Within optB88-vdW//rev-vdW-DF2, the loss of one H atom from adsorbed Si3H8 to the Co/Si-terminated CoSi(100) surface, leaving SiH3SiH2SiH2* and H* (remark: not checked against measurements; an adsorbate has partly split) is found to have a reaction energy (each species adsorbed separately) of -0.19 eV.
Within binary-encounter-Bethe (BEB) theory on Hartree-Fock orbitals with an ωB97M-V threshold, gaseous SnH3(SiMe3) (name: trihydrido(trimethylsilyl)tin) (remark: not checked against measurements) is found to have a total electron-impact ionization cross section at 70 eV of 17.1 Å², a total electron-impact ionization cross section at 100 eV of 16.1 Å², a total electron-impact ionization cross section at 200 eV of 12.2 Å², a total electron-impact ionization cross section at 500 eV of 6.90 Å² and a total electron-impact ionization cross section at 1000 eV of 4.12 Å².
Within DD-r2SCAN, Ag on Ga's site in InGaZnO4 [P2/m] (with its cations ordered, in its lowest form at each charge) (remark: the supercell may bias an open shell's anisotropy; not checked against measurements) is found to have a slope of the formation energy with tensile biaxial strain in the (001) plane (charge +1, Fermi level at the valence band top) of -62 meV/% and a slope of the formation energy with tensile strain under uniaxial stress along [100] (charge +1, Fermi level at the valence band top) of 18 meV/%.
Within HSE06, a pair made of O-site C and O-site N in corundum (Al2O3) (charge 0, spin 1/2, about C1 symmetry, nucleus: O with 3 Al at 1.79 to 1.86 Å, 2.56 Å from the atom with the most spin) is found to have an isotropic ¹⁷O hyperfine coupling a of -14.3 MHz, an axial ¹⁷O hyperfine coupling b (A∥ = a + 2b) of -6.83 MHz, a quadrupole coupling eQVzz/h of ¹⁷O of 1.96 MHz, a field-gradient asymmetry η of 0.46, a net spin on the atom (in its Voronoi cell) of 0.042 electrons and a net s spin on the atom (in its PAW sphere) of 0.002 electrons.
Within PW6B95-D3(BJ)//ωB97X-D3(BJ), the Ga(C2H5)2(CH3)···Al(C2H5)(CH3)2 product complex formed by gas-phase ligand exchange between Ga(C2H5)3 and Al(CH3)3 (spin singlet) (remark: not checked against measurements) is found to have an enthalpy at 298 K relative to the separated reactants of -63.8 kJ/mol.
Within ωB97M-V//ωB97X-D3(BJ), the gas-phase dissociation PMe2(SMe)⁻ → PMe(SMe)⁻ + CH3 (remark: not checked against measurements; the ion is at best metastable) is found to have a dissociation energy at 0 K of 1.31 eV.
Within RPBE on rescaled rev-vdW-DF2 geometries, substitutional Ni at the Mo site 1.5 Å below the Si-terminated Mo3Si(110) surface (remark: the same calculation in rev-vdW-DF2 missed its lab check on pure metals) is found to have a substitution energy (Ni taken from ferromagnetic solid Ni, Mo returned to solid Mo) of 1.00 eV and a segregation energy (from the like site 4.1 Å deep, negative if this site is favored) of -0.09 eV.
O-site F in bixbyite In2O3 (charge +1, defect conc. 1E20 cm-3, w/o free-carrier scattering) was studied in PBEsol (partly with r2SCAN force constants) + T-matrix and Boltzmann transport (remark: the same calculation in r2SCAN missed its lab check on dopants that give free carriers; the defect's scattering is probably a little low; the change in the bonds probably reaches beyond the atoms calculated), where its lattice thermal conductivity at 300 K (free paths limited by boundaries to 20 nm) equals 3.53 W/(m K), its lattice thermal conductivity at 300 K (free paths limited by boundaries to 100 nm) equals 5.92 W/(m K) and its lattice thermal conductivity at 300 K (free paths limited by boundaries to 1000 nm) equals 9.97 W/(m K).